Calculated properties

Calculations on tetragonal AlAu2GeLa in P4/nmm with r²SCAN yield a shear modulus μ of 45.8 GPa, an elastic modulus (E) of 120 GPa, a ν of 0.31, a mass density of 10.1 g/cm^3, an incompressibility K of 104 GPa and a Ranganathan–Ostoja-Starzewski anisotropy index of 0.34.